Computed values

the gas-phase reaction Sn(NEt2)4 → Sn(NHEt)(NEt2)3 + C2H4 was studied in ωB97M-V//PBE0-D3(BJ) (remark: not checked against measurements), where its HTS − H_reactants at 298 K, single step equals 262.2 kJ/mol, its ΔG‡ (298 K, 1 bar), one step equals 262 kJ/mol, its ΔG‡ (500 K, 1 bar), one step equals 262 kJ/mol and its ΔG‡ (700 K, 1 bar), one step equals 261 kJ/mol.
An O atom (bonded to 2 In, 1 Ga and 1 Zn; 3.38 Å from the defect) at interstitial H (charge +1; as a hydroxyl; nearest metals In at 2.6 Å, In at 2.6 Å, In at 3.0 Å, Ga at 3.0 Å and Zn at 3.3 Å) in reduced-density amorphous InGaZnO4 (ρ = 4.75 g cm⁻³) was studied in r2SCAN (remark: such values missed their lab check; a learned potential made the glass), where its C_Q(¹⁷O) equals 3.37 MHz and its electric field gradient asymmetry parameter equals 0.23.